| compound | space group | theory | absorption of a small sphere in water (400 to 700 nm) [μm²/μm³] | absorption of a small sphere in water (700 to 1350 nm) [μm²/μm³] |
|---|---|---|---|---|
| TmCo₂Ge₂ | No. 139 | r²SCAN | 17 | 6.3 |
| NbNi$_2$Zn | P4/mmm, tetragonal | r²SCAN | 16 | 4.1 |
| Mg6ZnSn | Amm2 | r²SCAN | 6.0 | 1.6 |
| Ta$_4$ZnC$_2$As | P$\bar{6}$m2, hexagonal | r²SCAN | 13 | 4.8 |
| CaLaCu$_4$ | Immm, orthorhombic | r²SCAN | 24 | 5.1 |
| Sr$_2$ScPd$_3$As$_4$ | P$\bar{4}$m2, tetragonal | r²SCAN | 15 | 12 |
| Zr$_8$CO$_3$ | C2/m, monoclinic | r²SCAN | 17 | 5.1 |
| InSb$_2$Se | Cm, monoclinic | r²SCAN+rVV10 | 11 | 3.7 |